Calculated properties

At the r²SCAN level, InGa2N3 (space group P6_3mc, hexagonal) (under uniaxial strain of +1% in the [11-20] direction) shows a mean transverse strain ε_trans of -0.264 %.
According to r²SCAN+rVV10, Pb4SSe3 (space group Imma, orthorhombic) (remark: doubtful: it includes the strain energy of another functional's geometry) has a formation energy from the elements of -0.7 eV per atom.
At the r²SCAN level, Ti2CS2 (space group I4/mmm, tetragonal) shows a near-Fermi-level density of states (DOS, window half-width ≈ 0.2 eV) of 0.235 states/eV per atom.
According to TPSS, PbSi4Ge5 (space group R3m, rhombohedral) (remark: doubtful: it includes the strain energy of another functional's geometry) has a formation energy from the elements of 0.2 eV per atom.
At the PBE0@PBE level, K2WO4 (space group C2/m) (+1.6% biaxial strain in the (001) plane) shows a calculated E_g of 6.9 eV.
According to GFN1-xTB (tight binding), NaAg3Cl4 (space group P-43m, cubic) has a bulk modulus of 30 GPa.
At the r²SCAN level, Sc2AlGa3N6 (space group P2/m) (on the lattice of Sc2AlIn3N6) (remark: doubtful: a control may not isolate what it is meant to, or may not be quite as described) shows a calculated E_g of 1.0 eV.
At the PBE level, InGaAl2Se6 (space group Cm, monoclinic) (-1.2% isotropic strain within the (001) plane) shows a calculated E_g of 1.3 eV.